Formula  Space group  System  Method  Remark  Electronic DOS in a window of about ±0.4 eV centered on the Fermi energy [states/eV per atom]
Al6Cu2RuW  Amm2  neutral Ru_Al (site 3 of 6), 30-atom supercell  PBEsol  -  0.428
Al6Ga2N7P  P3m1  neutral Al_Ga (next to 4 N), 48-atom supercell  PBEsol  -  0.079
ReSSe7W3  P1  -  HSE06+D3(BJ)  doubtful: the cell's symmetry or starting geometry may have kept it from a lower structure  0.161
AuC2Ti4Zn  P-6m2  -  HSE06  -  0.469
CuGeZr  I4/mmm  -  N12  -  0.337
AlMoW2  P42/mmc  -  EV93  -  0.407
AgCaSr  P-1  -  r2SCAN  -  0.772
Ga2NV3  P4132  C_N, substitution level 1/4  PBEsol  -  0.607
BaMnP2Rh  I-4m2  neutral V_Ba, 25-atom supercell  LDA  -  0.678
Au2Ba3In7  R-3m  Ga_Au, x_Ga = 25%  PBEsol  -  0.458
Sc3Se2  Pnma  W_Sc (site 2 of 3), substitution level 1/24  r2SCAN  -  0.571
Au3InPd2  Fddd  -  GAM  -  0.324